* KNa2Mn3As3 [P4/nmm]: r²SCAN largest atomic moment 4.01 μB, magnetisation 0.00 T, lead of parallel spins over the best other order -433 meV per magnetic atom
* K2NiPdF6 [No. 155]: r²SCAN+U largest atomic moment 1.71 μB, magnetisation 0.00 T, lead of parallel spins over the best other order -290 meV per magnetic atom
* SrEu2Cl6 [No. 189]: r²SCAN largest atomic moment 6.88 μB, magnetisation 0.72 T, lead of parallel spins over the best other order 1 meV per magnetic atom
* MnVO4 [No. 15]: r²SCAN+U+rVV10 largest atomic moment 3.32 μB, magnetisation 0.00 T, lead of parallel spins over the best other order -2 meV per magnetic atom